Computed values

Within WC, Si is found to have a highest Γ-point phonon frequency of the simulation cell of 516.4 cm⁻¹. Cd replacing Na in NaCrSe2 [R-3m, no. 166] (substituted fraction x = 1/7) was studied in PBE (remark: doubtful: it includes the strain energy of another functional's geometry), where its substitution energy E_sub equals 1.8 eV.